Formula & System & Method & Remark & Result \\
\hline
non-crystalline GeSe & reaction Ge-Ge + HCl → Ge-Cl + H-Ge of one molecule with one Ge-Ge bond, at one 2.52 Å bond picked as typical, with the attacked Ge bonded to 4 Ge, and the leaving Ge to 2 Se and 2 Ge at angles of 85°, 114° and 120° to the bond & PBE0-D3(BJ) on r2SCAN+rVV10 geometries & the same calculation in r2SCAN+rVV10 missed its lab check on reaction energies; a learned potential made the glass; other bonds change too & reaction energy ΔE referenced to the isolated molecule and the bare glass, negative if favorable 1.18 eV \\
Al(C2H5)Cl* → AlCl* + C2H5* on aluminum-terminated D0₂₃-phase ZrAl3(110) & - & rev-vdW-DF2 & this method puts whole depositions too far uphill & reaction energy relative to isolated adsorbed species, without coadsorbate interactions 0.40 eV \\
reaction Ni(CH2CHCH2)(Cp)* → Ni(Cp)* + CH2CHCH2* on Si-terminated NiSi2(111) precovered with 15.6 Ni per nm² & 1.15 nm² cell & r2SCAN+rVV10//rev-vdW-DF2 & this method puts whole depositions too far uphill & reaction energy relative to isolated adsorbed species, without coadsorbate interactions -0.31 eV \\
Ge(110), with one H on each top Ge atom & etch step (*Ge)(*GeH)2GeBr + Br2(g) → (*Ge)(*GeH)GeBr2 + *GeHBr (Br2 breaking the Ge-Ge chain bond), 1.36 nm² cell & r2SCAN+rVV10 & not checked against measurements; a ligand bridges two atoms, which the equation doesn't show; other bonds change too & energy of the product relative to the separated reactants 0.03 eV \\
the reaction cyclo[C(CH2CH3)CH2CH2CH2CH2]* → cyclo[C(CH2CH3)CH2CH2CH2CH]* + H* on Al-terminated NiAl(100) & - & optB88-vdW//rev-vdW-DF2 & not checked against measurements & reaction energy relative to isolated adsorbed species, without coadsorbate interactions -0.63 eV \\
N-transfer step from adsorbed NH2N to the Ir(100) surface, NH2N* → NH2* + N* & - & r2SCAN+rVV10//rev-vdW-DF2 & not checked against measurements & reaction energy relative to isolated adsorbed species, without coadsorbate interactions -1.31 eV \\
breakdown of SiCl2CH3 already adsorbed on Si/Ti-terminated Ti5Si3(0001) into CH3* and SiCl2* & - & optB88-vdW//rev-vdW-DF2 & not checked against measurements; the program warned about an electronic state & reaction energy relative to isolated adsorbed species, without coadsorbate interactions -0.51 eV \\
InF3 (01-12) surface & ligand transfer F* + Ga(NMe2)3 → NMe2* + GaF(NMe2)2, which hands NMe2 to a top In atom (originally bonded to 6 F), 1.17 nm² cell & RPBE//r2SCAN+rVV10 & not checked against measurements; a structure isn't fully relaxed; its electronic state is in doubt; the product has a lower form & energy change of reaction, separated reactants to products after desorption 0.92 eV; product desorption energy 1.29 eV \\
conversion of cyclo[CH(SiH3)CHCHCHCH](ads) to Cp(ads) and SiH3(ads) on HfSi(210) terminated by silicon (cell setting b < c < a) & - & RPBE//rev-vdW-DF2 & not checked against measurements & reaction energy relative to isolated adsorbed species, without coadsorbate interactions -0.63 eV \\
reaction HCHO* → HCO* + H* on Mo(110) with 1.1 toluene per nm² preadsorbed & 1.75 nm² cell & RPBE//rev-vdW-DF2 & not checked against measurements & reaction energy relative to isolated adsorbed species, without coadsorbate interactions -0.42 eV \\
NH-terminated TiN(111) with NH at every N site of the next layer & reaction N-H* + TiI4 → N-TiI3* + HI (first ligand exchange), 0.93 nm² cell & r2SCAN+rVV10 & not checked against measurements & energy change on going from the separated reactants to the separated products -0.53 eV; E_rxn at the most stable site found (separated products vs. separated reactants) -1.21 eV \\
β-Si3N4 (0001) surface with NH2 and NH densities of 6.0 and 6.0 nm⁻², respectively & reaction N-H* + MnCp2 → N-Mn(C5H5)* + CpH (first ligand exchange), 1.50 nm² cell & HSE06-D3(BJ)//r2SCAN+rVV10 & not checked against measurements & energy change on going from the separated reactants to the separated products 0.15 eV; E_rxn at the most stable site found (separated products vs. separated reactants) -0.52 eV; reaction energy from separated reactants to adsorbed products, before desorption -0.04 eV; desorption energy of the gaseous product 0.19 eV \\
elementary step COH* → OH* + C* on the Si-terminated ZrSi2(021) slab (lattice axes c < a < b) & - & r2SCAN+rVV10//rev-vdW-DF2 & not checked against measurements & reaction energy relative to isolated adsorbed species, without coadsorbate interactions -2.23 eV \\
SiH2Cl2* → SiH2Cl* + Cl* on the Si-terminated NbSi2(10-12) surface with 3.9 N(CH3)2/nm² preadsorbed & 1.53 nm² cell & rev-vdW-DF2 & not checked against measurements; an adsorbed state may be short-lived; it may split as it lands; the surface itself rearranges & reaction energy relative to isolated adsorbed species, without coadsorbate interactions -0.93 eV \\
reaction Mo((CH3)3CN)2(N(CH3)2)2* + H* → Mo((CH3)3CN)2(N(CH3)2)* + HN(CH3)2* on Si-terminated hexagonal MoSi2(10-11) & - & r2SCAN+rVV10//rev-vdW-DF2 & this method puts whole depositions too far uphill & reaction energy relative to isolated adsorbed species, without coadsorbate interactions -1.52 eV \\
elementary step CH3CCHC(CH2)O* → CH2CCHC(CH2)O* + H* on the Al/Cu-terminated η2-CuAl(001) surface, with cell axes ordered b < c < a & - & rev-vdW-DF2 & not checked against measurements & reaction energy relative to isolated adsorbed species, without coadsorbate interactions 0.37 eV \\
bare InAs(110) surface & etch step (*As)(*AsCl)(*Cl)2InCl → the surface without it + InCl3(g) (InCl3 leaving; once the site has reacted with 3 Cl2), 1.57 nm² cell & r2SCAN+rVV10 & not checked against measurements & ΔE to the separated products 1.32 eV \\
adsorbate-free α-Al2O3(0001) & ligand transfer O* + PCl3 → O-PCl2* + Cl*, which hands Cl to a top Al atom (originally bonded to 3 O), 1.37 nm² cell & ωB97M-V//r2SCAN+rVV10 & not checked against measurements & energy of reaction at the most stable site found, referenced to the separated reactants -1.97 eV \\
F-transfer step from adsorbed AlF2 to the Rh(100) surface, AlF2* → AlF* + F* & - & RPBE//rev-vdW-DF2 & this method puts whole depositions too far uphill & reaction energy relative to isolated adsorbed species, without coadsorbate interactions 0.56 eV \\
reaction Co(CH3CH(CH3)NC(CH2)NCH(CH3)CH3)(iPr-amd)* → Co(iPr-amd)* + CH3CH(CH3)NC(CH2)NCH(CH3)CH3* on Co/Si-terminated CoSi2(110) & iPr-amd: N,N'-diisopropylacetamidinate & r2SCAN+rVV10//rev-vdW-DF2 & this method puts whole depositions too far uphill & reaction energy relative to isolated adsorbed species, without coadsorbate interactions -2.78 eV \\
non-crystalline HfSiO4 & reaction Si-O + HCl → Si-Cl + H-O of one molecule with one Si-O bond, mean over 3 typical bonds & r2SCAN+rVV10 & this method missed its lab check on reaction energies; a learned potential made the glass; the search is unsure in glasses with a metal; many such bonds gave no path; at some sites the attacked bond doesn't fully break & reaction energy ΔE referenced to the isolated molecule and the bare glass, negative if favorable 1.12 eV \\
rearrangement of Hf(NH3)I4* into Hf(NH2)(HI)I3* on the Hf/N termination of HfN(100) & - & RPBE//rev-vdW-DF2 & this method puts whole depositions too far uphill & reaction energy relative to isolated adsorbed species, without coadsorbate interactions 1.26 eV \\
the reaction SiH2I2* → SiH2I* + I* on Ni-terminated δ-Ni2Si(100) (axes b < a < c) precovered with 5.7 I per nm² & 1.05 nm² cell & optB88-vdW//rev-vdW-DF2 & not checked against measurements; an adsorbed state may be short-lived & reaction energy relative to isolated adsorbed species, without coadsorbate interactions 0.02 eV \\
SiH3SiH2SiH2(ads) → SiH3SiH2(ads) + SiH2(ads) on NiSi(010) (Ni–Si termination, axis order b < a < c) & - & optB88-vdW//rev-vdW-DF2 & not checked against measurements; an adsorbate has partly split & reaction energy relative to isolated adsorbed species, without coadsorbate interactions -0.57 eV \\
the reaction HCOOH* → HCOO* + H* on Ru(0001) precovered with 9.8 O per nm² & 1.02 nm² cell & r2SCAN+rVV10//rev-vdW-DF2 & not checked against measurements & reaction energy relative to isolated adsorbed species, without coadsorbate interactions -0.38 eV \\
Al(C2H5)F* → Al(C2H5)* + F* on Al/Ru-terminated RuAl(110) & - & optB88-vdW//rev-vdW-DF2 & this method puts whole depositions too far uphill & reaction energy relative to isolated adsorbed species, without coadsorbate interactions 0.50 eV \\
non-crystalline SnO2 & reaction Sn-O + H2O → Sn-OH + H-O of one molecule with one Sn-O bond, mean over 3 typical bonds & r2SCAN on r2SCAN+rVV10 geometries & the same calculation in r2SCAN+rVV10 missed its lab check on reaction energies; a learned potential made the glass; the search is unsure in glasses with a metal; many such bonds gave no path; at some sites the attacked bond doesn't fully break; at some sites it includes a lasting rearrangement of the glass & reaction energy ΔE referenced to the isolated molecule and the bare glass, negative if favorable 0.97 eV \\
chlorine-passivated Si0.5Ge0.5(100)-2×1 surface with a single Cl bonded to every dimer atom & etch step (*Ge)GeCl3 + *Si-Cl → *Ge-*Si + GeCl4(g), where the two that stay were already bonded before the step (GeCl4 leaving, with a neighbour's Cl; once the site has reacted with 2 HCl), at the Ge that starts bonded to Cl at 2.15, Cl at 2.15, Cl at 2.16 and Ge at 2.49 Å, whose 2.49 Å bond breaks, 1.22 nm² cell & r2SCAN+rVV10 & this method missed its lab check on desorption; includes the strain of a crowded layer; may include the relief of strain in an etched pit; one random arrangement of the alloy & energy change on reaction to the separated products 1.96 eV \\
non-crystalline As2Se3 & reaction Se-Se + H2 → Se-H + H-Se of one molecule with one Se-Se bond, at one 2.36 Å bond picked as typical, with the attacked Se bonded to 1 Se and 1 As, and the leaving Se to 1 Se and 1 As at an angle of 108° to the bond & PBE0-D3(BJ) on r2SCAN+rVV10 geometries & the same calculation in r2SCAN+rVV10 missed its lab check on reaction energies; a learned potential made the glass & reaction energy ΔE referenced to the isolated molecule and the bare glass, negative if favorable -0.04 eV \\
β-Ga2O3(010) surface without terminating groups & etch step *GaCl2 + HCl(g) → *GaCl2-Cl + H (on 1 O), where Cl is shared with Ga (HCl splitting its H-Cl bond; once the site has reacted with 2 HCl), 1.37 nm² cell & HSE06-D3(BJ)//r2SCAN+rVV10 & not checked against measurements; other bonds change too; the surface is metastable, as it has a lower form & energy change on forming the product from the separated reactants -1.75 eV \\
H loss from adsorbed SiH4 to give SiH3* and H* on the Co/Si termination of CoSi(100) after preadsorption of 4.3 PF3/nm² & 1.17 nm² cell & optB88-vdW//rev-vdW-DF2 & not checked against measurements & reaction energy relative to isolated adsorbed species, without coadsorbate interactions 0.04 eV \\
(111) surface of silicon with one Br atop every top-layer Si atom & etch step (*Si)3SiBr + Cl(g) → Si-Cl-Si, with the radical bridging the two atoms whose bond has parted (Cl• breaking the Si-Si back bond), 1.15 nm² cell & rev-vdW-DF2//r2SCAN+rVV10 & not checked against measurements; its electronic state is in doubt; without the halogen atom's spin-orbit coupling & energy of the product relative to the separated reactants 0.38 eV \\